r²SCAN gives GaNiDy in Pnma (remark: metallic, and in good metals electrons carry most of the heat) a B/G of 3.65, a longitudinal acoustic velocity of 3.86 km/s, a transverse acoustic velocity of 1.73 km/s, an average sound velocity of 1.95 km/s, a Debye temperature of 224 K and a minimum lattice thermal conductivity of 0.60 W/m-K.
r²SCAN predicts that CeSe2O6 in P21/c has an average volume of cerium atoms by Bader partitioning of 15.4 Å³, an average volume of selenium atoms by Bader partitioning of 15.1 Å³ and an average volume of oxygen atoms by Bader partitioning of 14.7 Å³.
r2SCAN+rVV10 gives BaPtSb2 in Cmcm an average volume of barium atoms by Bader partitioning of 27.2 Å³, an average volume of platinum atoms by Bader partitioning of 25.6 Å³ and an average volume of antimony atoms by Bader partitioning of 29.3 Å³.
r2SCAN+rVV10 predicts that Cu12Ba4Rb6Se13 in Im-3 has a compression modulus of 38 GPa.
r²SCAN predicts that PtIrGe4 in I41/amd has a λ_dip (reflectance) of 500 nm and a reflectivity at the dip wavelength of 47 %.
r2SCAN+rVV10 gives MgSrBaSbAs in Cmc21 an energy separation between the two highest valence bands of 0.21 eV.
HSE predicts that SrC8 in Fddd has a computed energy gap of 0.00 eV.
r2SCAN+rVV10 predicts that PbFr2Cl4 in I4/mmm has an atomic volume of 39.4 Å³ per atom.
r2SCAN+rVV10 shifted to the HSE06 gap gives Pb6Se5S in C2/m a computed absorption threshold measured from the band-gap energy of 0.21 eV, an optical absorption edge at 10 μm⁻¹ (direct transitions only) of 1.79 eV, a coefficient of direct absorption for 589 nm light of 20 per μm and a limiting efficiency of a 0.5-micrometre-thick solar cell based on the direct absorption spectrum of 21.1 %.
HSE predicts that Rh2Sn in Pnma has a computed energy gap of 0.00 eV.
r²SCAN predicts that ZrAmO3 in Pnma has an energy separation to the next valence band of the same spin of 0.00 eV.
r²SCAN gives AlCuPtZr in F-43m a N(EF) including spin-orbit coupling of 0.32 per eV per atom and a cohesive energy with SOC of 5.35 eV per atom.